Simulation summary

1. bare monoclinic HfO2(001), C atom (bonded to 2 O, and to O and Hf of the surface) of intact adsorbed CO2, coverage 0.95 per nm²: PBEsol ΔSCF on r²SCAN+rVV10 geometries (remark: not checked against measurements; the surface is metastable, as it has a lower form; less sure, as electrons probably drifted into a level that the hole pulls down) core-level C 1s binding-energy shift (relative to C bonded to 2 O in gaseous CO2) -1.79 eV
2. (0001)-oriented α-Al2O3 with its surface hydroxylated to 15.3 bridging OH per nm², C atom (in a molecule with no bond to the surface; bonded to 3 H and N; one of 6 alike) of intact adsorbed SiH(NMe2)3, adsorption density 0.73 nm⁻²: HSE06 ΔSCF on r²SCAN+rVV10 geometries (remark: not checked against measurements) core-level C 1s binding-energy shift (relative to C bonded to 3 H and N in gaseous SiH(NMe2)3) -1.39 eV
3. Ru(0001), with a quarter layer of O in hcp hollows (2×2), C atom (bonded to H, 2 C and Hf; one of 5 alike) of intact adsorbed HfCp(NMe2)3, coverage 0.99 per nm²: r²SCAN ΔSCF on r²SCAN+rVV10 geometries (remark: not checked against measurements) core-level C 1s binding-energy shift (relative to C bonded to H, 2 C and Hf in gaseous HfCp(NMe2)3, after adding the adsorbate-free surface's work function) -0.13 eV
4. clean Si(100)-p(2×2) with buckled dimers, C atom (bonded to 3 C and N; C-C 1.52 to 1.53 Å, C-N 1.55 Å) of intact adsorbed SiH2(NHtBu)2, adsorption density 0.42 nm⁻²: r²SCAN ΔSCF on r²SCAN+rVV10 geometries (remark: not checked against measurements; at best metastable, as a reacted form is lower) core-level C 1s binding-energy shift (relative to C bonded to N and 3 C in gaseous SiH2(NHtBu)2) 0.22 eV, initial-state part of the C 1s shift (relative to C bonded to N and 3 C in gaseous SiH2(NHtBu)2) 1.81 eV, final-state (screening) part of the C 1s shift (relative to C bonded to N and 3 C in gaseous SiH2(NHtBu)2) -1.59 eV